Calculations on adsorbed cyclo-CH(SiH₃)CHCHCHCH on hexagonal MoSi₂(101̄1) with Si termination with detailed balance with unit sticking on rev-vdW-DF2 (remark: this method missed its lab check on binding energies) yield a log10 of the rate constant for desorption in s⁻¹ at 200 °C of 5.9, a log10 of the rate constant for desorption in s⁻¹ at 300 °C of 8.0 and a log10 of the rate constant for desorption in s⁻¹ at 400 °C of 9.4.

With scalar-relativistic MP2, we obtain for a pair of neutral La and Hg atoms in vacuum (spin-polarized (unrestricted), lowest state found) (remark: unlike r2SCAN's) a number of unpaired electrons (nα − nβ) at r = 0.7 Å of 5, a number of unpaired electrons (nα − nβ) at r = 0.8 Å of 1 and a number of unpaired electrons (nα − nβ) at r = 1 Å of 3.